Simulation summary

GeV3O9 (Cc) / r2SCAN+DMFT at 600 K / relative DMFT spectral weight of the magnetic ions at the poorer gap edge (taken as 0 for no gap or a gap set by a wide band): 30 %